## barium thorium oxide (BaThO3) in R-3, (0001) slab
r²SCAN+rVV10 results
E_surf: 0.69 J/m2